{"formula": "CrB-type vanadium monoboride", "xc": "DFT (r2SCAN)", "average QTAIM charge of V [e]": 1.09, "average QTAIM charge of B [e]": -1.09}
{"formula": "RbPbIF₂", "sg": "Cmcm, No. 63", "xc": "DFT (r2SCAN)", "average QTAIM charge of Rb [e]": 0.86, "average QTAIM charge of Pb [e]": 1.47, "average QTAIM charge of I [e]": -0.73, "average QTAIM charge of F [e]": -0.80}
{"formula": "CaZr(SO₄)₃", "sg": "R3c, No. 161", "xc": "DFT (r2SCAN)", "average QTAIM charge of Ca [e]": 1.71, "average QTAIM charge of Zr [e]": 2.82, "average QTAIM charge of S [e]": 4.14, "average QTAIM charge of O [e]": -1.41}
{"formula": "C24H28I2N4Pd", "sg": "P-1", "xc": "r2SCAN+rVV10", "average QTAIM charge of N [e]": -1.35, "average QTAIM charge of H [e]": 0.05, "average QTAIM charge of Pd [e]": 0.36, "average QTAIM charge of C [e]": 0.18, "average QTAIM charge of I [e]": -0.41}
{"formula": "C12H12Cu3N8", "sg": "P-1", "xc": "r2SCAN+rVV10", "average QTAIM charge of Cu [e]": 0.75, "average QTAIM charge of C [e]": 0.60, "average QTAIM charge of N [e]": -1.32, "average QTAIM charge of H [e]": 0.09}
{"formula": "Sr3SiAs4", "sg": "Pnma", "xc": "r2SCAN+rVV10", "average QTAIM charge of Sr [e]": 1.42, "average QTAIM charge of Si [e]": 1.09, "average QTAIM charge of As [e]": -1.34}
{"formula": "ammonium aluminium borohydride", "sg": "Fddd, No. 70", "xc": "r2SCAN+rVV10", "average QTAIM charge of N [e]": -1.16, "average QTAIM charge of H [e]": -0.42, "average QTAIM charge of Al [e]": 2.46, "average QTAIM charge of B [e]": 1.80}
{"formula": "Zr6CBi", "sg": "R-3", "xc": "DFT (r2SCAN)", "average QTAIM charge of Zr [e]": 0.64, "average QTAIM charge of C [e]": -2.37, "average QTAIM charge of Bi [e]": -1.47}
{"formula": "Cs2MoSCl5", "sg": "I4mm", "xc": "r2SCAN+U+rVV10", "average QTAIM charge of Cs [e]": 0.87, "average QTAIM charge of Mo [e]": 1.96, "average QTAIM charge of S [e]": -0.49, "average QTAIM charge of Cl [e]": -0.64}
{"formula": "NaCdBi", "sg": "P6₃mc, No. 186", "xc": "r2SCAN+rVV10", "average QTAIM charge of Na [e]": 0.83, "average QTAIM charge of Cd [e]": 0.06, "average QTAIM charge of Bi [e]": -0.89}
{"formula": "BiMnO₄", "sg": "Cmcm, No. 63", "xc": "r2SCAN+U", "average QTAIM charge of Bi [e]": 2.11, "average QTAIM charge of Mn [e]": 1.98, "average QTAIM charge of O [e]": -1.02}
{"formula": "ordered Mg₀.₇₅Zn₀.₂₅Se", "sg": "P-43m, No. 215", "xc": "r2SCAN+rVV10", "average QTAIM charge of Mg [e]": 1.65, "average QTAIM charge of Zn [e]": 0.85, "average QTAIM charge of Se [e]": -1.45}
{"formula": "Ra2AmIrO6", "sg": "Fm-3m", "xc": "DFT (r2SCAN)", "average QTAIM charge of Ra [e]": 1.62, "average QTAIM charge of Am [e]": 2.10, "average QTAIM charge of Ir [e]": 1.88, "average QTAIM charge of O [e]": -1.20}
{"formula": "huntite-type lanthanum iron borate", "xc": "r2SCAN+U", "average QTAIM charge of La [e]": 2.25, "average QTAIM charge of Fe [e]": 2.02, "average QTAIM charge of B [e]": 2.42, "average QTAIM charge of O [e]": -1.50}
{"formula": "Li₄Fe₅Sb₃O₁₆", "sg": "Cm, No. 8", "xc": "r2SCAN+U", "average QTAIM charge of Li [e]": 0.90, "average QTAIM charge of Fe [e]": 1.74, "average QTAIM charge of Sb [e]": 2.99, "average QTAIM charge of O [e]": -1.33}
{"formula": "ordered GeTe₀.₂Se₀.₈", "sg": "C2/m, No. 12", "xc": "DFT (r2SCAN)", "average QTAIM charge of Ge [e]": 0.66, "average QTAIM charge of Te [e]": -0.44, "average QTAIM charge of Se [e]": -0.71}
{"formula": "Sc4SiAsSe2", "sg": "P2/m", "xc": "DFT (r2SCAN)", "average QTAIM charge of Sc [e]": 1.64, "average QTAIM charge of Si [e]": -1.92, "average QTAIM charge of As [e]": -1.77, "average QTAIM charge of Se [e]": -1.42}
{"formula": "BaPt₆Ga₁₂", "sg": "R-3m, No. 166", "xc": "DFT (r2SCAN)", "average QTAIM charge of Ba [e]": 1.26, "average QTAIM charge of Pt [e]": -1.17, "average QTAIM charge of Ga [e]": 0.48}
{"formula": "Zr₅Pd", "sg": "Cmmm, No. 65", "xc": "DFT (r2SCAN)", "average QTAIM charge of Zr [e]": 0.38, "average QTAIM charge of Pd [e]": -1.88}
{"formula": "C₁₅H₁₂N₂O", "sg": "P2₁, No. 4", "xc": "r2SCAN+rVV10", "average QTAIM charge of C [e]": 0.19, "average QTAIM charge of H [e]": 0.08, "average QTAIM charge of O [e]": -1.20, "average QTAIM charge of N [e]": -1.30}
{"formula": "Ag₂HgF₆", "sg": "P-1, No. 2", "xc": "r2SCAN+rVV10", "average QTAIM charge of Ag [e]": 1.27, "average QTAIM charge of Hg [e]": 1.36, "average QTAIM charge of F [e]": -0.65}
{"formula": "C₃₄H₂₆F₂N₁₀O₄Pd", "sg": "P-1, No. 2", "xc": "r2SCAN+rVV10", "average QTAIM charge of Pd [e]": 0.83, "average QTAIM charge of C [e]": 0.15, "average QTAIM charge of O [e]": -0.52, "average QTAIM charge of N [e]": -0.48, "average QTAIM charge of H [e]": 0.09, "average QTAIM charge of F [e]": -0.69}
{"formula": "YAgOS", "sg": "Pcca", "xc": "DFT (r2SCAN)", "average QTAIM charge of Ag [e]": 0.29, "average QTAIM charge of Y [e]": 2.18, "average QTAIM charge of O [e]": -1.41, "average QTAIM charge of S [e]": -1.07}
{"formula": "Rh₆IrPt₅", "sg": "Immm, No. 71", "xc": "DFT (r2SCAN)", "average QTAIM charge of Rh [e]": 0.17, "average QTAIM charge of Ir [e]": 0.00, "average QTAIM charge of Pt [e]": -0.21}